Ir$_{0.5}$Sn$_{0.5}$O$_2$ (space group P4$_2$/mnm), statistically disordered mixed crystal by DFT (r2SCAN) -> alloy mixing energy E$_{mix}$ 55.7 meV per atom, Ω (regular solution model) 0.668 eV per shared site, net spin magnetic moment per atom 0.05 μB per atom, relative volume deviation from Vegard's law 0.5 %
CaTi$_{0.875}$V$_{0.125}$O$_3$ (space group Pnma), statistically disordered mixed crystal by r²SCAN+U -> alloy mixing energy E$_{mix}$ 2.0 meV per atom, Ω (regular solution model) 0.090 eV per shared site, net spin magnetic moment per atom 0.00 μB per atom
ZnFe$_{0.5}$V$_{1.5}$O$_4$ (space group I4$_1$/a), statistically disordered mixed crystal by r²SCAN+U -> alloy mixing energy E$_{mix}$ 0.6 meV per atom, Ω (regular solution model) 0.011 eV per shared site, net spin magnetic moment per atom 0.00 μB per atom, relative volume deviation from Vegard's law 0.0 %
La$_{1.25}$Gd$_{0.75}$Sn$_2$O$_7$ (space group Fd$\bar{3}$m), statistically disordered mixed crystal by DFT (r2SCAN) -> alloy mixing energy E$_{mix}$ 1.0 meV per atom, Ω (regular solution model) 0.024 eV per shared site, net spin magnetic moment per atom 0.00 μB per atom
Ca$_{1.5}$Mn$_{0.5}$SiO$_4$ (space group Pnma), statistically disordered mixed crystal by r²SCAN+U -> alloy mixing energy E$_{mix}$ 8.1 meV per atom, Ω (regular solution model) 0.151 eV per shared site, net spin magnetic moment per atom 0.00 μB per atom, relative volume deviation from Vegard's law -0.1 %
Lu$_2$Ru$_{1.5}$Ti$_{0.5}$O$_7$ (space group Fd$\bar{3}$m), statistically disordered mixed crystal by DFT (r2SCAN) -> alloy mixing energy E$_{mix}$ 6.8 meV per atom, Ω (regular solution model) 0.199 eV per shared site, net spin magnetic moment per atom 0.00 μB per atom, relative volume deviation from Vegard's law 0.0 %
Lu$_2$Ru$_{0.5}$Ti$_{1.5}$O$_7$ (space group Fd$\bar{3}$m), statistically disordered mixed crystal by DFT (r2SCAN) -> alloy mixing energy E$_{mix}$ 6.6 meV per atom, Ω (regular solution model) 0.194 eV per shared site, net spin magnetic moment per atom 0.00 μB per atom, relative volume deviation from Vegard's law 0.1 %
Mn$_{0.75}$Zn$_{0.25}$S (space group F$\bar{4}$3m), statistically disordered mixed crystal by DFT (r2SCAN) -> alloy mixing energy E$_{mix}$ 9.7 meV per atom, Ω (regular solution model) 0.103 eV per shared site, net spin magnetic moment per atom 0.00 μB per atom, relative volume deviation from Vegard's law 0.3 %
Y$_{0.75}$Gd$_{1.25}$WO$_6$ (space group P2$_1$2$_1$2$_1$), statistically disordered mixed crystal by DFT (r2SCAN) -> alloy mixing energy E$_{mix}$ 0.9 meV per atom, Ω (regular solution model) 0.018 eV per shared site, net spin magnetic moment per atom 0.00 μB per atom